Crystal & Symmetry & System & Theory & Result \\
\hline
RhZn2Al6 & P-62m & - & r2SCAN & lattice parameter a 7.108 angstrom; c 3.140 angstrom; density 4.781 g/cc; average nearest-neighbor distance 2.578 angstrom; smallest interatomic separation 2.543 angstrom \\
Co3PdNi4 & R3m & - & r2SCAN & lattice parameter a 2.523 angstrom; c 49.05 angstrom \\
4H-SnS$_2$ & - & I atom occupying a S lattice site (I$_\text{S}$) (site 2 of 2), 1 in 16 & r²SCAN+D3(BJ) & lattice parameter a 3.692 angstrom; c 12.25 angstrom; average distance from the impurity site to the 3 nearest atoms 3.007 angstrom; per-atom volume change ΔV/V$_0$ 4.648 % \\
Co1 Ge2 Hf3 & Pnma & - & r2SCAN & lattice parameter a 10.57 angstrom; unit-cell parameter b 3.856 angstrom; c 10.41 angstrom; density 11.58 g/cc; average nearest-neighbor distance 2.506 angstrom; smallest interatomic separation 2.363 angstrom \\
Ca2LaTaN4 & Pmn21 & - & HSE06 & lattice parameter a 7.682 angstrom; unit-cell parameter b 6.747 angstrom; c 5.421 angstrom \\
3C-Ag & - & substitutional Gd (Gd$_\text{Ag}$), 1 in 27 & PBEsol & lattice parameter a 4.086 angstrom; average distance from the impurity site to the 12 nearest atoms 2.937 angstrom; per-atom volume change ΔV/V$_0$ 2.503 % \\
Ge1 La5 Sn2 & Pbam & - & r2SCAN & lattice parameter a 8.663 angstrom; unit-cell parameter b 12.97 angstrom; c 4.765 angstrom; density 6.232 g/cc; average nearest-neighbor distance 3.151 angstrom; smallest interatomic separation 3.014 angstrom \\
Hf3RhCu2 & P4/mmm & - & r2SCAN & lattice parameter a 3.271 angstrom; c 9.461 angstrom; density 12.56 g/cc; average nearest-neighbor distance 2.794 angstrom; smallest interatomic separation 2.783 angstrom \\
InNbO4 & P2/c & Ru substituting for In, 1 in 4 & HSE06 & lattice parameter a 4.784 angstrom; unit-cell parameter b 5.741 angstrom; c 5.137 angstrom; average distance from the impurity site to the 6 nearest atoms 2.065 angstrom; per-atom volume change ΔV/V$_0$ -2.120 % \\
Sc1 Se2 Y1 & R-3m & Cl atom occupying a Se lattice site (Cl$_\text{Se}$), 1 in 14 & r2SCAN & lattice parameter a 3.973 angstrom; c 19.46 angstrom; average distance from the impurity site to the 6 nearest atoms 3.026 angstrom; per-atom volume change ΔV/V$_0$ 0.252 % \\
As1 Ba2 Bi1 Hg1 & Cc & - & r2SCAN & lattice parameter a 4.839 angstrom; unit-cell parameter b 17.58 angstrom; c 8.498 angstrom \\
orthorhombic perovskite BaPbO$_3$ & - & N atom occupying an O lattice site (N$_\text{O}$) (5-fold site), 1 in 18 & r2SCAN & lattice parameter a 6.076 angstrom; unit-cell parameter b 8.565 angstrom; c 6.129 angstrom; average distance from the impurity site to the 2 nearest atoms 2.222 angstrom; per-atom volume change ΔV/V$_0$ 1.021 % \\
Hg1 Se3 Zn2 & Cc & - & HSE06 & lattice parameter a 7.160 angstrom; unit-cell parameter b 12.44 angstrom; c 7.152 angstrom; density 6.277 g/cc; average nearest-neighbor distance 2.499 angstrom; conventional unit cell angle β 109.2 deg \\
Mo5Ir4Rh & P4/mmm & W substituting for Mo (site 2 of 3), 4% W & r2SCAN & lattice parameter a 2.749 angstrom; c 19.46 angstrom; average distance from the impurity site to the 12 nearest atoms 2.754 angstrom; per-atom volume change ΔV/V$_0$ 0.003 % \\
B3 W2 & Imm2 & - & r2SCAN & lattice parameter a 3.037 angstrom; unit-cell parameter b 3.084 angstrom; c 10.38 angstrom; density 13.67 g/cc; average nearest-neighbor distance 1.986 angstrom; mean nearest-neighbor distance d$_{NN}$(B) 1.781 angstrom \\
Ag1 Ba1 Ga6 & P4/mmm & - & r2SCAN & lattice parameter a 4.603 angstrom; c 7.944 angstrom \\